Computed values

Within r2SCAN, N1 V1 (110) (No. 225) (15.9 Å thick slab, relaxed (1×1) surface cell, cleaved between planes 1.45 Å apart, both surfaces terminated by V and N, V atom 1.33 Å below the topmost atom) (remark: a lower magnetic state may have been missed; in r2SCAN the structure is unstable, or nearly so, even before it's strained; may depend on the slab's thickness; r2SCAN probably overstates the clean faces' magnetism) is found to have an outward relaxation relative to the bulk-terminated position of 0.25 angstrom, a magnitude of the lateral shift from the unrelaxed bulk position of 0.03 angstrom, a QTAIM atomic charge of 1.70 e, a shortest V-N interatomic distance of 1.967 angstrom and a magnetic moment on the atom of 0.81 μ_B.
Ca1 O1 (110) (No. 225) (15.2 Å thick slab, relaxed (1×1) surface cell, cleaved between planes 1.69 Å apart, both surfaces terminated by Ca and O, Ca atom 1.52 Å below the topmost atom) was studied in r2SCAN, where its outward relaxation relative to the bulk-terminated position equals 0.05 angstrom, its magnitude of the lateral shift from the unrelaxed bulk position equals 0.00 angstrom, its QTAIM atomic charge equals 1.50 e and its shortest Ca-O interatomic distance equals 2.256 angstrom.
The B step edge (close-packed, triangular microfacet) on the (111) face of Pt (No. 225) (average over 9-fold coordinated Pt atoms (neighbors within 3.32 Å) on the stepped (553) surface with 10.4 Å wide terraces and unreconstructed single-layer steps) was studied in PBEsol, where its displacement Δz from the ideal bulk site along the outward normal of the vicinal surface equals 0.00 angstrom, its average relative bond-length change Δd/d_bulk equals -0.9 % and its centre of gravity of the occupied d states referenced to the Fermi energy equals -2.83 eV.
Within r2SCAN, Pt1 Si1 (001) (No. 62) (MnP-type, lattice axes b < a < c, slab thickness 17.9 Å, relaxed 1×1, cut between layers separated by 0.98 Å, Si outermost on each side, surface Si atom) (remark: in r2SCAN the structure is unstable, or nearly so, even before it's strained) is found to have an outward relaxation relative to the bulk-terminated position of 0.03 angstrom, a magnitude of the lateral shift from the unrelaxed bulk position of 0.07 angstrom, a QTAIM atomic charge of 0.78 e and a shortest Si-Pt interatomic distance of 2.435 angstrom.
The (100) surface of InAs (F-43m) (18.3 Å slab, relaxed in the 1×1 cell, cut between atomic planes 1.53 Å apart, with In outermost on one side and As on the other, on the side cut with In outermost, for the As atom 1.29 Å below the outermost atom) was studied in r2SCAN (remark: the clean faces are a reconstruction, which may need heat to form; may depend on the slab's thickness), where its outward relaxation relative to the bulk-terminated position equals 0.07 angstrom, its magnitude of the lateral shift from the unrelaxed bulk position equals 0.03 angstrom, its QTAIM atomic charge equals -0.85 e and its shortest As-In interatomic distance equals 2.675 angstrom.
Al3 Pd2 (112̄0) (No. 164) (D5₁₃, 16.9 Å slab relaxed in a 1×1 surface cell, cut between planes 2.11 Å apart, Pd and Al outermost on both faces, Al atom 0.08 Å below the top atom) was studied in r2SCAN, where its outward relaxation relative to the bulk-terminated position equals -0.07 angstrom, its magnitude of the lateral shift from the unrelaxed bulk position equals 0.07 angstrom, its QTAIM atomic charge equals 1.38 e and its shortest Al-Pd interatomic distance equals 2.548 angstrom.
Te1 Zn1 (111) (No. 216) (Zn atom 0.67 Å below the topmost atom on the Zn-terminated side of a relaxed 21.2 Å thick (1×1) slab, other side Te-terminated, cleaved between planes 2.65 Å apart) was studied in r2SCAN (remark: may depend on the slab's thickness), where its outward relaxation relative to the bulk-terminated position equals -1.37 angstrom, its magnitude of the lateral shift from the unrelaxed bulk position equals 0.04 angstrom, its QTAIM atomic charge equals 0.49 e and its shortest Zn-Te interatomic distance equals 2.585 angstrom.
Within r2SCAN, the (101) surface of ZrSi2 (Cmcm) (C49 structure, axes c < a < b, 13.0 Å slab, relaxed in the 1×1 cell, a cut that shares one atomic plane's atoms between the two sides, with Si outermost on one side and Zr and Si on the other, on the side cut with Si outermost, for the Si atom 0.26 Å below the outermost atom) (remark: may depend on the slab's thickness) is found to have an outward relaxation relative to the bulk-terminated position of 0.10 angstrom, a magnitude of the lateral shift from the unrelaxed bulk position of 0.12 angstrom, a QTAIM atomic charge of -0.88 e and a closest Si–Si separation of 2.34 angstrom.
Within r2SCAN, the (110) surface of AlP (F-43m) (19.4 Å slab, relaxed in the 1×1 cell, cut between atomic planes 1.94 Å apart, with Al and P outermost on both sides, for the P atom 2.12 Å below the outermost atom) is found to have an outward relaxation relative to the bulk-terminated position of -0.01 angstrom, a magnitude of the lateral shift from the unrelaxed bulk position of 0.02 angstrom, a QTAIM atomic charge of -2.14 e and a shortest P-Al interatomic distance of 2.328 angstrom.
Within r2SCAN, O2 Si1 (100) (No. 136) (rutile form, slab 16.7 Å thick, relaxed with (1×1) periodicity, cleavage between atomic layers separated by 0.47 Å, top and bottom terminated by O, for the oxygen atom closest to the vacuum) is found to have an outward relaxation relative to the bulk-terminated position of 0.08 angstrom, a magnitude of the lateral shift from the unrelaxed bulk position of 0.24 angstrom, a QTAIM atomic charge of -1.56 e and a shortest O-Si interatomic distance of 1.682 angstrom.
Within r2SCAN, the (111) surface of Ga2O3 (C2/m) (β-gallia-type structure, axes b < c < a, β = 104°, 17.9 Å slab, relaxed in the 1×1 cell, cut between atomic planes 1.16 Å apart, with O outermost on both sides, on one of the slab's two faces, for the Ga atom 0.85 Å below the outermost atom) (remark: a lower structure may be missing) is found to have an outward relaxation relative to the bulk-terminated position of -0.08 angstrom, a magnitude of the lateral shift from the unrelaxed bulk position of 0.38 angstrom, a QTAIM atomic charge of 1.92 e and a shortest Ga-O interatomic distance of 1.801 angstrom.
The A step (close-packed, with a square microfacet) on the Ti-ended (111) surface of TiN (Fm-3m) (unreconstructed, one layer high, from the vicinal (223) surface with terraces 12.0 Å wide, lowest-energy edge termination in PBEsol at midway chemical potentials, whose least coordinated atom is N with 3 neighbours, with 1.3 more N atoms per period than the crystal and its terraces would have, mean over the Ti atoms with 3 neighbours within 2.53 Å) was studied in PBEsol, where its displacement Δz from the ideal bulk site along the outward normal of the vicinal surface equals -0.14 angstrom, its average relative bond-length change Δd/d_bulk equals -4.8 % and its centre of gravity of the occupied d states referenced to the Fermi energy equals -2.62 eV.
The A-B-A-B sequence of close-packed steps on the (0001)-oriented surface of Co (No. 194) (vicinal (0 1 1̄ 10), 10.6 Å terraces, step height 1 ML, no reconstruction, avg. of 2 alternating steps, avg. over Co sites with CN = 7 for r_cut = 2.92 Å) was studied in PBEsol, where its displacement Δz from the ideal bulk site along the outward normal of the vicinal surface equals -0.11 angstrom, its average relative bond-length change Δd/d_bulk equals -1.9 %, its centre of gravity of the occupied d states referenced to the Fermi energy equals -1.99 eV and its magnetic moment on the atom equals 1.80 μ_B.
Within r2SCAN, the (100) surface of AlN (F-43m) (19.7 Å slab, relaxed in the 1×1 cell, cut between atomic planes 1.09 Å apart, with N outermost on one side and Al on the other, on the side cut with N outermost, for the outermost N atom) (remark: may depend on the slab's thickness) is found to have an outward relaxation relative to the bulk-terminated position of -0.15 angstrom, a magnitude of the lateral shift from the unrelaxed bulk position of 0.21 angstrom, a QTAIM atomic charge of -1.27 e, a shortest N-Al interatomic distance of 1.814 angstrom and a magnetic moment on the atom of 0.97 μ_B.
The [11̄0] step on the (110) surface of Rh (No. 225) (average over 11-fold coordinated Rh atoms (neighbors within 3.20 Å) on the stepped (5 5 1̄) surface with 9.4 Å wide terraces and unreconstructed single-layer steps) was studied in PBEsol, where its displacement Δz from the ideal bulk site along the outward normal of the vicinal surface equals 0.04 angstrom, its average relative bond-length change Δd/d_bulk equals -0.4 % and its centre of gravity of the occupied d states referenced to the Fermi energy equals -2.98 eV.
Co1 Si1 (100) (No. 198) (B20 structure, 17.5 Å slab, relaxed in the 1×1 cell, cut between atomic planes 1.28 Å apart, with Co and Si outermost on both sides, for the Co atom 0.89 Å below the outermost atom) was studied in r2SCAN (remark: r2SCAN probably overstates the clean faces' magnetism), where its outward relaxation relative to the bulk-terminated position equals -0.03 angstrom, its magnitude of the lateral shift from the unrelaxed bulk position equals 0.07 angstrom, its QTAIM atomic charge equals -0.49 e, its shortest Co-Si interatomic distance equals 2.266 angstrom and its magnetic moment on the atom equals 0.28 μ_B.